First-principles data

Calculations on the band of the Si-O stretch of OH bonded to Si (mixed with the Si-O stretch of O bonded to Hf and Si; the higher in wavenumber of 2 such; one mode per cell) at the reacting site after the step O-H* + O-HfI3* → (O)2HfI2* + HI (earlier: HfI4 binds at O-H and loses I as HI) on amorphous SiO2 with 4.1 OH per nm² (1.5 nm² cell) with rev-vdW-DF2 (remark: such values missed their lab check in r2SCAN+rVV10; one small patch, and a learned potential made the glass; the product may have lower forms) yield a band position (harmonic approximation) of 1000 1/cm.